crystal  case  theory  remark  segregation energy at the most stable site, relative to a substitutional site in bulk Au (negative = favorable segregation) [eV]
fcc Au symmetric tilt Σ5 (310)/[001] GB with S solute  solute coverage of one atom per 0.54 nm²  r²SCAN  this method missed its lab check  -0.81